Q: What does r²SCAN+rVV10 give for NaPd2Se3 (P-3m1)?
A: The shear modulus is 15 GPa and the Young's modulus is 39 GPa.

Task: estimate the DFT-r2SCAN result for ZrGa (Cmcm).
Answer: shear modulus 79 GPa and Young's modulus 194 GPa